Computed values

tantalum platinum selenide TaPt2Se6 (C2/m, No. 12) by optB88-vdW => electronic density of states near the Fermi level (within about 0.2 eV) 0.496 states/eV per atom